First-principles data

crystal	space group	system	functional	remark	result
Ba1 Ca1 O2	Pnma, no. 62	-	r²SCAN	without LO-TO splitting	highest-frequency Γ mode without LO–TO splitting 502 cm⁻¹
Be4 Se1 Te3	P-4m2, no. 115	free holes	HSE06+SOC	-	thermopower at 900 K for a doping level of 1e+18 cm⁻³ 592 uV/K; thermopower at 900 K for a doping level of 1e+19 cm⁻³ 396 uV/K; thermopower at 900 K for a doping level of 1e+20 cm⁻³ 213 uV/K; thermopower at 900 K for a doping level of 1e+21 cm⁻³ 74 uV/K
Cd1 Cu1 O4 V1	Cmcm, no. 63	-	r²SCAN	-	valence-band Fröhlich constant 2.80; hole polaron binding energy 115 meV; m_pol (holes) 3.2 m₀; effective longitudinal optical phonon frequency 39 meV
Be1 Cr1 Cs2 S4	Fddd, no. 70	at 300 K	r²SCAN+rVV10	-	median group speed of heat-carrying modes in the direction of best heat conduction 1.9 km/s; median heat-carrier lifetime in the most thermally conductive direction 2.8 ps
Er2CuGe4O12	P-1	-	r²SCAN and HSE06	-	position of the strongest infrared absorption band 761 cm⁻¹; integrated molar absorption coefficient of the strongest IR band 2051 km/mol; total IR intensity 11980 km/mol; wavenumber of the highest-lying longitudinal polar phonon 910 cm⁻¹
CdI2-type nickel(IV) oxide	-	at 300 K	r²SCAN+U+rVV10	-	κ_L,a 410 W m⁻¹ K⁻¹; b-axis lattice thermal conductivity 410 W m⁻¹ K⁻¹; κ_L,c 5.6 W m⁻¹ K⁻¹
Se3 Si2 Te1	Cm, no. 8	-	r²SCAN+rVV10 and r²SCAN	-	effective longitudinal optical phonon frequency 48 meV
As2 Se2 Te1	C2/m, no. 12	at 300 K	r²SCAN+rVV10	-	50% thermal conductivity accumulation frequency 37 cm⁻¹; 90% thermal conductivity accumulation frequency 94 cm⁻¹
Al1 Au1 Se2	Ibam, no. 72	-	r²SCAN+rVV10	-	1D u_rms(Au) at 0 K 0.042 Å; 1D u_rms(Al) at 0 K 0.054 Å; 1D u_rms(Se) at 0 K 0.045 Å
K4Fe3F12	C2/m	-	r²SCAN+U	-	energy above the ground-state hull 0.0 meV/atom; calculated density 3.44 g/cc
cristobalite-like GeSe2	I-42d	holes	r²SCAN+SOC	-	thermopower at 300 K for a doping level of 1e+18 cm⁻³ 455 uV/K; thermopower at 300 K for a doping level of 1e+19 cm⁻³ 267 uV/K; thermopower at 300 K for a doping level of 1e+20 cm⁻³ 142 uV/K; thermopower at 300 K for a doping level of 1e+21 cm⁻³ 103 uV/K
Mg2HgZn2Se5	I-4m2	electrons	HSE06+SOC	-	thermopower at 300 K for a doping level of 1e+18 cm⁻³ -259 uV/K; thermopower at 300 K for a doping level of 1e+19 cm⁻³ -97 uV/K; thermopower at 300 K for a doping level of 1e+20 cm⁻³ -25 uV/K
MnHf(AsO4)2	I-4m2	at 300 K	r²SCAN+U	-	lattice heat conductivity 7.1 W m⁻¹ K⁻¹; κ_lat without phonon-isotope scattering 7.1 W m⁻¹ K⁻¹; lattice thermal conductivity κ_L for 100 nm grains 5.0 W m⁻¹ K⁻¹; lattice heat diffusivity 2.7 mm²/s; constant-volume heat capacity 2.60 MJ/(m³ K); heat-capacity-weighted mean anharmonic linewidth relative to frequency (%) 1.7
SrAuAl6	P4/mmm	-	r²SCAN	-	phonon energy ħω below which 50% of the resistivity ρ(77 K) arises 11 meV
BaAl2Te4	P4/nbm	holes	r²SCAN+SOC	-	peak thermoelectric power factor per relaxation time at 300 K 8.5 ×10¹⁰ W/(m K² s); peak thermoelectric power factor per relaxation time at 600 K 21 ×10¹⁰ W/(m K² s); peak thermoelectric power factor per relaxation time at 900 K 27 ×10¹⁰ W/(m K² s)
Co4 Cu1 Ga1 Se8	F-43m, no. 216	at 300 K	r²SCAN	-	force from third-order IFCs as % of that from second-order IFCs at classical thermal displacements 15; percent 4-phonon contribution to τ⁻¹ of heat-carrying phonons 4; off-diagonal contribution to lattice thermal conductivity in percent 2